DFT results

[r2SCAN] CuTeY2(001) surface in Cmcm, #63, t_film = 8.7 Å: surface energy = 1.01 J m⁻²
[PET-OMat-S (machine-learned potential)] CdPb3SeTe3(010) surface in Amm2, #38, t_film = 17.6 Å: surface energy = 0.29 J m⁻²
[r2SCAN] FeLiNbSn(110) surface in F-43m, #216, t_film = 4.3 Å: surface energy = 1.34 J m⁻²
[rigid-ion Morse (force field)] pyroxene CaGe2O6Zn(001) surface, t_film = 5.2 Å: surface energy = 1.19 J m⁻²
[PBEsol] NbSi6TaW(100) surface in Fmm2, #42, t_film = 9.2 Å: surface energy = 2.33 J m⁻²
[r2SCAN] Pt6Rh2Ru(010) surface in C2/m, #12, t_film = 7.7 Å: surface energy = 2.31 J m⁻²
[r2SCAN] AgMg2Sr(001) surface in Cmcm, #63, t_film = 4.2 Å: surface energy = 0.76 J m⁻²
[optB88-vdW] AgInSe2 in Pna21, (100) surface, 7.3 Å film (remark: doubtful: it includes the strain energy of another functional's geometry): surface energy = 0.39 J m⁻²